When the reaction O-H* + Hf(NMe2)4 → O-Hf(NMe2)3* + HNMe2 (Hf(NMe2)4 = tetrakis(dimethylamido)hafnium) at a full inhibitor layer of methanesulfonic acid (bound by MeSO3H + OH* → CH3SO3* + H2O; 4.2 per nm²), less one molecule per cell, on a-HfO2 with a surface OH coverage of 6.7 per nm² (cell footprint 1.19 nm²) is calculated with HSE06-D3(BJ)//r2SCAN+rVV10 (remark: not checked against measurements; one patch of a glass that a learned potential made; the reference layer relaxed to a lower form; the separated products may be too high), the reaction energy (from the separated reactants to the separated products) is -0.96 eV.

We ran r2SCAN-D4//ωB97X-D3(BJ) on the RuCl(CO)2 + CO dissociation channel of the isolated RuCl(CO)3 molecule (remark: not checked against measurements) and found that its bond dissociation energy at 0 K is 1.28 eV.

We ran DFT-r2SCAN on HfO2:(Gd,F) in the polar Pca2₁ phase, 3.12% cation-site Gd and 1.56% anion-site F (zero stress, one Hf31GdO63F special quasirandom structure (SQS)) (remark: not checked against measurements) and found that its mean optical permittivity is 4.66.

We ran ωB97M-V//ωB97X-D3(BJ) on gaseous Mo(NH2)3 (name: triamidomolybdenum) (remark: spin-contaminated) and found that its change in the anion's energy on relaxing from the neutral's geometry is -0.02 eV.